Calculated properties

crystal & symmetry & system & theory & remark & result \\
\hline
sphalerite ZnSe & - & tin incorporated on the zinc sublattice, net spin 1 μB at charge +1 and 0 μB at charge 0 & DD-r2SCAN & - & ΔQ (+1/0) 3.09 amu^½ Å; largest atomic displacement between the +1 and 0 charge states 0.16 Å \\
amorphous SiO2 with 4.1 OH per nm² & - & band of the bend of CH bonded to two C and Hf (mixed with the C-C stretch of CH bonded to two C and Hf; the highest in wavenumber of 6 such; 2 modes per cell) at the reacting site after the step O-H* + (O)2Hf(C5H5)(NMe2)* → (O)3Hf(C5H5)* + HNMe2 (earlier: HfCp(NMe2)3 binds at O-H and loses NMe2 as HNMe2, then the grafted group loses NMe2 as HNMe2 to another O-H), 1.5 nm² cell & r2SCAN+rVV10 & one small patch, and a learned potential made the glass; the product may have lower forms & share of the assigned vibration in the band 53 % \\
Mo(N(CH$_{3}$)$_{2}$)4 + SiH$_{2}$Cl$_{2}$ → Mo(N(CH$_{3}$)$_{2}$)3(SiHCl$_{2}$) + HN(CH$_{3}$)$_{2}$ (silylation, gas phase) & - & - & transition-state theory with Eckart tunneling on ωB97M-V//ωB97X-D3(BJ) & not checked against measurements; part of the path wasn't followed, so the barrier may be higher & common logarithm of the high-pressure limiting rate coefficient in cm³ molecule⁻¹ s⁻¹ at 100 °C -28.4; common logarithm of the high-pressure limiting rate coefficient in cm³ molecule⁻¹ s⁻¹ at 200 °C -25.5; common logarithm of the high-pressure limiting rate coefficient in cm³ molecule⁻¹ s⁻¹ at 300 °C -23.7; common logarithm of the high-pressure limiting rate coefficient in cm³ molecule⁻¹ s⁻¹ at 400 °C -22.3 \\
the reaction acac* + NH3* → Hacac* + NH2* on Ir(100) & - & Hacac: acetylacetone (enol), acac: acetylacetonate & optB88-vdW//rev-vdW-DF2 & not checked against measurements & energy change of the surface reaction, each species adsorbed on its own -0.19 eV \\
extra N atom at an interstitial site near the SiO$_{2}$/Si$_{3}$N$_{4}$ interface & - & 1.2 Å into the amorphous SiO2 from interface 1, bonded to 1 N at charge +3, bonded to 3 Si at charge -3 & HSE06 & one site in one model; the defect moves or rebonds away from this site & net spin polarization N↑ − N↓ in charge state -3 0.00 μ_B; shortest bond length of the N atom, to Si, charge state -3 1.668 Å; q$_{IAO}$(N), charge state -3 -1.17 e \\
CoAl(110), Al/Co-terminated: CN* → C* + N* & - & - & harmonic transition-state theory on r2SCAN+rVV10//rev-vdW-DF2 & the same calculation in rev-vdW-DF2 missed its lab check on barriers; the slab's lower magnetic state isn't used & log10 of the reverse rate constant in s⁻¹ at 300 °C, per site at unit coverages -6.7 \\
Si-I & - & substitutional silver atom, charge +1, spin 1, about Cs symmetry, nucleus: Si with 3 Si at 2.33 to 2.36 Å and 1 Ag at 2.47 Å, 4.12 Å from the atom with the most spin, mean of 2 alike & HSE06 & the ground state is unsure & spin-up minus spin-down electron count in the atom's Voronoi cell 0.280 electrons; s-orbital spin population in the atom's PAW sphere 0.011 electrons; p-projected spin magnetization within the atom's PAW sphere 0.107 electrons; atomic d spin population ρ$_{d}$ (PAW sphere) 0.003 electrons \\
Pt$_{2}$Si & I4/mmm & free-standing 0.33 nm thick (101) film, 3 atomic layers, both faces Pt-terminated and cut 0.82 Å above the next Si layer & RPBE on rescaled r2SCAN geometries & - & density of states at the Fermi level 0.463 states/(eV atom) \\
hydroxylated monoclinic ZrO$_{2}$ ($\bar{1}$11) facet with 4.5 μ-OH groups per nm² & - & B atom (bonded to 3 Cl, and to O of the surface) of intact adsorbed BCl3, coverage 0.75 per nm² & PBEsol ΔSCF on r2SCAN+rVV10 geometries & its lab check passed, but had no case like this; a bond of the surface opens & binding energy E$_{b}$ of the boron 1s level with respect to the vacuum level of the surface without adsorbates (calibrated to one measured line) 197.98 eV \\
gaseous LaCl2(OtBu) & - & name: (tert-butoxo)dichlorolanthanum & G0W0@ωB97X-D3(BJ)//ωB97X-D3(BJ) & not checked against measurements & electron binding energy of occupied level 1, numbered downward from the highest with degenerate levels taken together 10.2 eV; electron binding energy of occupied level 2, numbered downward from the highest with degenerate levels taken together 11.0 eV; electron binding energy of occupied level 3, numbered downward from the highest with degenerate levels taken together 11.2 eV; electron binding energy of occupied level 4, numbered downward from the highest with degenerate levels taken together 11.5 eV; electron binding energy of occupied level 5, numbered downward from the highest with degenerate levels taken together 11.7 eV; electron binding energy of occupied level 6, numbered downward from the highest with degenerate levels taken together 12.7 eV \\
amorphous In-Ga oxide (In:Ga = 1:2) & - & 48 Ga atoms, defect-free, quenched sample 3 & HSE06 on r2SCAN geometries & such values missed their lab check; a learned potential made the glass & ⁷¹Ga C_Q magnitude averaged over all sites 17.6 MHz; mean absolute ⁷¹Ga quadrupolar coupling constant C_Q over the 26 sites coordinated by 4 O atoms 18.1 MHz; mean absolute ⁷¹Ga quadrupolar coupling constant C_Q over the 18 sites coordinated by 5 O atoms 18.0 MHz; mean absolute ⁷¹Ga quadrupolar coupling constant C_Q over the 4 sites coordinated by 6 O atoms 12.3 MHz \\
H-transfer step from adsorbed CHCHCCCHCHCC to the Rh(100) surface, CHCHCCCHCHCC* → CCHCCCHCHCC* + H* & - & - & harmonic transition-state theory on r2SCAN+rVV10//rev-vdW-DF2 & the same calculation in rev-vdW-DF2 missed its lab check on barriers & log10 of the forward rate coefficient in s⁻¹ at 200 °C 7.3; log10 of the forward rate coefficient in s⁻¹ at 300 °C 8.4; log10 of the forward rate coefficient in s⁻¹ at 400 °C 9.1; log10 of the reverse rate constant in s⁻¹ at 300 °C, per site at unit coverages 7.1 \\
2nd intermediate of H$_{3}$O⁺-mediated acid hydrolysis of the Si–O bond of Si(OH)$_{2}$F–OSi(OH)$_{3}$ (cluster model, SiO$_{2}$) in aqueous solution & - & 6 further explicit waters, etchant at 1 mol/L, associative path; at this point: adduct & ωB97M-V/SMD//B3LYP-D4 & - & Wiberg bond index (WBI) for the Si-O bond to the departing group 0.39; central Si atomic charge (IAO) 1.94 e; IAO atomic charge on the departing O atom -0.87 e \\
β-Si$_{3}$N$_{4}$(0001) with 6.0 NH$_{2}$/nm² and 6.0 NH/nm² & - & band of the antisymmetric B-H stretch of BH2 bonded to B and N (2 modes per cell) at the reacting site after the step N-H* + B2H6 → N-B2H5* + H2, 1.5 nm² cell & PBEsol & the product may have lower forms & ⟨d⟩ of the stretching bonds 1.210 Å \\
the reaction Ru(acac)3* → Ru(acac)2* + acac* on Ru(10-15) precovered with 4.1 CH3 per nm² & - & 1.69 nm² cell, acac: acetylacetonate & rev-vdW-DF2 & this method missed its lab check on clean surfaces' barriers & E$_{a}$ from the adsorbed reactant 0.19 eV; ΔE$_{TS}$ relative to the clean surface (gas-phase reference for both) 1.96 eV \\
HfSiO$_{4}$ & I4$_{1}$/amd & lanthanum incorporated on the hafnium sublattice next to lanthanum incorporated on the hafnium sublattice, charge -1, spin 1/2, about C2h symmetry, nucleus: O with 1 Si at 1.62 Å, 1 Hf at 2.11 Å and 1 La at 2.45 Å, 2.98 Å from the atom with the most spin, mean of 4 alike & r2SCAN on HSE06 geometries & in a test radical the isotropic part was over 25% off the all-electron value & a$_{iso}$(¹⁷O) -1.31 MHz; ¹⁷O dipolar hyperfine coupling T (A∥ = a$_{iso}$ + 2T) -2.12 MHz \\
ZrAl3 & I4/mmm & D023 structure & r2SCAN & - & Bader net atomic charge on Al with 8 Al and 4 Zr nearest neighbours, the lower of its 2 distinct values -0.33 e; Bader charge of Al on the site beside 8 Al and 4 Zr, the higher of its 2 distinct values -0.23 e; q$_{Bader}$(Zr), 12-fold Al-coordinated site 0.81 e; Bader net atomic charge on Al with 4 Zr and 8 Al nearest neighbours -0.26 e \\
galena (PbS) & Fm$\bar{3}$m & cadmium incorporated on the lead sublattice, with the pure elements as reservoirs & r2SCAN+rVV10 with HSE06 band edges & not checked against measurements & formation energy with the Fermi level at midgap 0.08 eV; ground-state defect charge for E$_{F}$ − E$_{V}$ = E$_{g}$/2 0.00 e \\
indium zinc oxide (amorphous, 1 In per 5 Zn) & - & O atom (bonded to 1 In and 3 Zn; 2.87 Å from the defect) at an O vacancy with one H 2.2 Å away (charge -1; as H on metal; the missing O was bonded to 4 Zn; the metals nearest to the vacant site are Zn at 1.6 Å, Zn at 1.6 Å, Zn at 1.9 Å, Zn at 2.3 Å and Zn at 3.4 Å) & HSE06 on r2SCAN geometries & such values missed their lab check; a learned potential made the glass; it may ionize in a larger cell; metals trap two of the electrons, and in HSE06 such forms are almost never as stable as charge +1 & electric quadrupole coupling constant C_Q of the O-17 nucleus 3.09 MHz \\
Ni$_{2}$Al$_{3}$ & P$\bar{3}$m1 & cleavage on the (01-12) plane, D513 structure, cut between atomic planes 1.83 Å apart, with Ni and Al outermost on both sides & r2SCAN+rVV10 on r2SCAN geometries & not checked against measurements; the indices depend on the axes' setting, which may be turned 180° about c from the usual one & ideal work of separation to form two surfaces relaxed with (1×1) periodicity 4.48 J/m^2; sum of the unrelaxed surface energies of the two cleavage faces (γ$_{1}$ + γ$_{2}$) 4.62 J/m^2; peak cohesive stress in unrelaxed cleavage, approximated by the stress at r2SCAN's peak-stress opening 29.1 GPa \\
Ge(110) with a full layer of F, one on each top Ge atom & - & etch step (*Ge)GeF3 + Br(g) → *Ge• + GeBrF3(g) (Br• breaking the last Ge-Ge back bond; once the site has reacted with 2 F2), 1.36 nm² cell & rev-vdW-DF2//r2SCAN+rVV10 & r2SCAN+rVV10 missed its lab check on barriers; other bonds change too; semilocal DFT tends to lower or remove radicals' barriers & backward barrier from the adsorbed product state 2.16 eV; overall energy barrier, desorption included (largest energy rise from any state to any later state) 0.40 eV \\
surface step AlI$_{3}$* + CuCl* → AlClI$_{3}$* + Cu* on the Al/Cu-terminated (001) surface of η2-CuAl, indexed with b < c < a & - & - & harmonic transition-state theory on r2SCAN+rVV10//rev-vdW-DF2 & the same calculation in rev-vdW-DF2 missed its lab check on barriers; the barrier may be too low, as DFT didn't follow the whole path & log10(k$_{f}$/s⁻¹) at 200 °C, per site at unit coverages 8.0; log10(k$_{f}$/s⁻¹) at 300 °C, per site at unit coverages 8.9; log10(k$_{f}$/s⁻¹) at 400 °C, per site at unit coverages 9.6; log10 of the reverse rate constant in s⁻¹ at 300 °C, per site at unit coverages 13.1 \\
HfZrO4 & Pc & Y on Zr's site next to a vacancy of O, an ordered alloy, in its lowest form at each charge & HSE06 & the supercell may bias an open shell's anisotropy; not checked against measurements & (+1/0) charge transition level above the VBM at -1.5% hydrostatic volume change 3.865 eV; (+1/0) charge transition level above the VBM at +1.5% hydrostatic volume change 3.906 eV; CTL (+1/0) referenced to the valence band edge, -2% in-plane biaxial strain on (001) 3.877 eV; CTL (+1/0) referenced to the valence band edge, +2% in-plane biaxial strain on (001) 3.901 eV; (+1/0) charge transition level above the VBM at -1% strain under uniaxial stress along [100] 3.866 eV; (+1/0) charge transition level above the VBM at +1% strain under uniaxial stress along [100] 3.904 eV \\
amorphous Al$_{2}$O$_{3}$ bearing 7.2 OH per nm², with adsorbed CF$_{3}$ & - & coverage 0.90 per nm², intact & ωB97M-V//r2SCAN+rVV10 & not checked against measurements; one small patch, and a learned potential made the glass; the surface is metastable, as it has a lower form & binding energy to the surface (negative if bound) -0.38 eV \\
gaseous Ir(iPr-amd)(C2H4) & - & name: (N,N'-diisopropylacetamidinato)(ethylene)iridium & B2GP-PLYP-D3(BJ)//ωB97X-D3(BJ) & not checked against measurements; an electronic state is unsure & first vertical ionization energy 6.48 eV \\
gas-phase dissociative electron attachment e⁻ + c-C4H3F5 → C4H2F5 (SMILES FC1[CH]C(F)(F)C1(F)F) + H⁻ & - & parent molecule: 1,1,2,2,3-pentafluorocyclobutane & CCSD(T)//ωB97X-D3(BJ) & not checked against measurements & thermodynamic threshold (T = 0 K) 3.70 eV \\
H interstitial near the amorphous La$_{2}$O$_{3}$/amorphous SiO$_{2}$ interface & - & 1.6 Å into the amorphous La2O3 from interface 1, bonded to 1 La + 1 O at charge +1, bonded to 3 La at charge -1 & HSE06 & one site in one model; one charge is only metastable; the H stays a proton, with its electrons on the stack's own atoms; its depth differs with its charge; this method missed its lab check & +1/0 trap level above the valence band edge of amorphous La$_{2}$O$_{3}$ 4.92 eV; energy from the +1/0 transition level up to the amorphous La$_{2}$O$_{3}$ CBM -0.20 eV; +1/0 trap level above the valence band edge of amorphous SiO$_{2}$ 7.00 eV; energy from the +1/0 transition level up to the amorphous SiO$_{2}$ CBM 0.47 eV \\
IrAl & Pm$\bar{3}$m & Ar trapped at a vacancy of Al, Ar next to 8 Ir and 6 Al, including the vacancy's formation, Ar taken from Ar gas, removed Al referred to the pure element & r2SCAN & not checked against measurements; the real crystal is probably full of vacancies, unlike this ideal one & solution energy without ZPE correction 8.98 eV; zero-point-corrected energy of solution ΔE$_{sol}$ 9.03 eV \\
HfO2 & Pca21 & Ti on Hf's site, charge +2, spin 1, about C1 symmetry, nucleus: Hf with 7 O at 2.09 to 2.21 Å, 2.17 Å from the atom with the most spin & PBEsol on HSE06 geometries & a lower, rearranged state exists; the electron may be partly the host's own & spin-up minus spin-down electron count in the atom's Voronoi cell -0.010 electrons \\
polar orthorhombic (Pca21) Hf0.5Zr0.5O2 with Ge on 3.12% of the cation sites and Ce on 3.12% of the cation sites & - & stress-free, one quasi-random Hf15Zr15GeCeO64 cell, uniform polarization reversal with the polar and spacer layers swapping roles & PBEsol & the same calculation in r2SCAN+rVV10 missed its lab check; another path to the same state is lower; real films switch at far lower fields & forward intrinsic coercive field (maximum-slope estimate from the switching path) 14.3 MV/cm; ideal coercive field from the steepest point of the switching energy profile, backward 13.9 MV/cm \\
reaction Al(C$_{2}$H$_{5}$)$_{3}$* → Al(C$_{2}$H$_{5}$)$_{2}$* + C$_{2}$H$_{5}$* on Al/Rh-terminated RhAl(110) precovered with 4.0 C$_{2}$H$_{5}$ per nm² & - & 1.01 nm² cell & RPBE//rev-vdW-DF2 & the barrier may be too high, as the path starts above the reactants' lowest state; the layer rearranges into a higher form than its reference, and a lower one may exist; the saddle is mainly another motion than the bond's breaking & transition-state energy relative to the gas-phase reactant 2.32 eV; ΔE$_{TS}$ relative to the clean surface (gas-phase reference for both) 2.12 eV \\
clean Mo(211) surface after uptake of 2.1 S atoms/nm² & - & reaction 1/2 S2(g) → S(surface), 0.97 nm² cell & r2SCAN+rVV10 & this method missed its lab check; r2SCAN+rVV10's magnetism here may be an artefact & mean energy change of the reaction on going from zero to this coverage -3.80 eV; mean reaction energy between 1.0 nm⁻² and this coverage -3.88 eV \\